## As4 Ga1 In3 in P2/m
r2SCAN results
mean distance from In to its 6 nearest neighbours: 2.845 Å